DFT results

Cu3Zn2Ca [#65] (+3% uniaxial strain along [100], other dimensions held) was studied in r2SCAN (remark: doubtful), where its strain energy per atom equals 4.547 meV per atom. Within MACE-MPA-0 (machine-learned potential), NbKO2S [#99] (+3% biaxial strain in the (001) plane) is found to have a strain energy per atom of 19.66 meV per atom and a mean in-plane normal stress in the tension-positive convention of 5.307 GPa. NaCuSe [P4/nmm] (+2.4% uniaxial strain along [110]) was studied in r2SCAN, where its strain energy per atom equals 1.307 meV per atom and its uniaxial stress (tension positive) equals 0.929 GPa. GeSiN2O [#9] (-2% uniaxial strain along [010]) was studied in PBEsol, where its strain energy per atom equals 2.946 meV per atom and its uniaxial stress (tension positive) equals -3.348 GPa. In4TeSe2S [R3m] (-1.5% biaxial strain in the (0001) plane) was studied in MACE-MPA-0+D3(BJ) (machine-learned potential), where its strain energy per atom equals 3.109 meV per atom and its mean in-plane normal stress in the tension-positive convention equals -1.132 GPa. fluorite CdF2 (+2.4% biaxial strain in the (111) plane) was studied in PBE, where its strain energy per atom equals 3.551 meV per atom and its mean in-plane normal stress in the tension-positive convention equals 1.917 GPa. Within EAM (force field), MoW3 [#166] (+3.6% biaxial strain in the (11-20) plane, other dimensions held) is found to have a strain energy per atom of 79.88 meV per atom and a mean in-plane normal stress in the tension-positive convention of 20.61 GPa. Within PBEsol, YLaN2 [#12] (+2.25% shear strain between [010] and [001]) is found to have a strain energy per atom of 2.373 meV per atom and a shear stress τ of 2.070 GPa. rock-salt SnTe (+2% biaxial strain in the (001) plane, other dimensions held) was studied in LDA, where its strain energy per atom equals 10.37 meV per atom and its mean in-plane normal stress in the tension-positive convention equals 2.604 GPa. CrTi6C4Al [#187] (+1% biaxial strain in the (0001) plane) was studied in MACE-MPA-0 (machine-learned potential), where its strain energy per atom equals 3.051 meV per atom and its mean in-plane normal stress in the tension-positive convention equals 3.840 GPa. Ni3PdSiGe3 [#6] (+1.12% shear strain between [001] and [010]) was studied in PET-OMat-S (machine-learned potential), where its strain energy per atom equals 0.366 meV per atom and its shear stress τ equals 0.746 GPa. Within MACE-MPA-0 (machine-learned potential), a 2D slab of SnO (-0.8% biaxial strain in its plane) is found to have a strain energy per atom of 0.408 meV per atom and a mean in-plane stress (σxx + σyy)/2 (negative in compression) of -0.232 N/m. Within PET-MAD-S 1.6+D3(BJ) (machine-learned potential), WMoO4 [P-6m2] (+0.5% uniaxial strain along [1-100]) is found to have a strain energy per atom of 0.487 meV per atom and a uniaxial stress (tension positive) of 2.465 GPa. PtZrS4 [#12] (+1.6% uniaxial strain along [001], other dimensions held) was studied in PET-OMAD-S+D3(BJ) (machine-learned potential), where its strain energy per atom equals 1.737 meV per atom and its uniaxial stress (tension positive) equals 1.707 GPa. ZnCdO2 [#156] (+1.2% biaxial strain in the (0001) plane) was studied in PET-OMAD-S (machine-learned potential), where its strain energy per atom equals 1.938 meV per atom and its mean in-plane normal stress in the tension-positive convention equals 1.796 GPa. NiPdPtFe [#160] (+1% biaxial strain in the (10-10) plane) was studied in EAM (force field), where its strain energy per atom equals 1.872 meV per atom and its mean in-plane normal stress in the tension-positive convention equals 2.254 GPa. Cu3Ni2 [#139] (+3% uniaxial strain along [110]) was studied in PET-OMAD-S (machine-learned potential), where its strain energy per atom equals 2.895 meV per atom and its uniaxial stress (tension positive) equals 3.023 GPa. cubic CdS [#216] (-1% biaxial strain in the (110) plane) was studied in PBEsol, where its strain energy per atom equals 1.635 meV per atom and its mean in-plane normal stress in the tension-positive convention equals -0.888 GPa. GeSiO4 [Cmmm] (+1.5% shear strain between [010] and [100]) was studied in PBE, where its strain energy per atom equals 0.504 meV per atom and its shear stress τ equals 1.235 GPa. 4H-Cu [#194] (+1.5% uniaxial strain along [11-20]) was studied in EAM (force field), where its strain energy per atom equals 0.967 meV per atom and its uniaxial stress (tension positive) equals 1.726 GPa. PtCo10Fe3 [#156] (+2% biaxial strain in the (0001) plane, other dimensions held) was studied in EAM (force field), where its strain energy per atom equals 10.33 meV per atom and its mean in-plane normal stress in the tension-positive convention equals 6.887 GPa. Within PET-OMAD-S+D3(BJ) (machine-learned potential), Cd2Mg2SeTe3 [#42] (+0.8% biaxial strain in the (001) plane) is found to have a strain energy per atom of 0.389 meV per atom and a mean in-plane normal stress in the tension-positive convention of 0.243 GPa. WSnS3Se [#156] (+2% biaxial strain in the (0001) plane, other dimensions held) was studied in r²SCAN+D3(BJ), where its strain energy per atom equals 11.84 meV per atom and its mean in-plane normal stress in the tension-positive convention equals 4.524 GPa. Within MACE-MPA-0+D3(BJ) (machine-learned potential), a 2D slab of Si3C5 (-0.8% biaxial strain in its plane) is found to have a strain energy per atom of 1.769 meV per atom and a mean in-plane stress (σxx + σyy)/2 (negative in compression) of -1.961 N/m. Within r²SCAN+D3(BJ), SiO2 [P6222] (+1.5% uniaxial strain along [1-100], other dimensions held) is found to have a strain energy per atom of 1.634 meV per atom and a uniaxial stress (tension positive) of 3.163 GPa. Sn4Ge9Si3 [#156] (+3% uniaxial strain along [0001]) was studied in PBEsol, where its strain energy per atom equals 8.436 meV per atom and its uniaxial stress (tension positive) equals 3.473 GPa. wurtzite GaN [P63mc] (+2.4% uniaxial strain along [1-100], other dimensions held) was studied in optB88-vdW, where its strain energy per atom equals 6.116 meV per atom and its uniaxial stress (tension positive) equals 6.941 GPa. Within PET-OMat-S (machine-learned potential), Sc2InAl3N6 [Cm] (-3% biaxial strain in the (001) plane) is found to have a strain energy per atom of 23.05 meV per atom and a mean in-plane normal stress in the tension-positive convention of -10.68 GPa. Within MACE-MPA-0 (machine-learned potential), InSbNi2O6 [#146] (-1% biaxial strain in the (0001) plane) is found to have a strain energy per atom of 2.337 meV per atom and a mean in-plane normal stress in the tension-positive convention of -3.287 GPa. Within PBEsol, ZnHgSSe [#160] (-3.6% uniaxial strain along [0001]) is found to have a strain energy per atom of 7.999 meV per atom and a uniaxial stress (tension positive) of -2.834 GPa. Within CHGNet 0.3.0 (machine-learned potential), WHfO5 [#6] (-1.5% biaxial strain in the (100) plane) is found to have a strain energy per atom of 4.551 meV per atom and a mean in-plane normal stress in the tension-positive convention of -3.387 GPa. Within PBEsol, LaYO3 [P3m1] (+0.75% uniaxial strain along [0001]) is found to have a strain energy per atom of 0.221 meV per atom and a uniaxial stress (tension positive) of 0.812 GPa.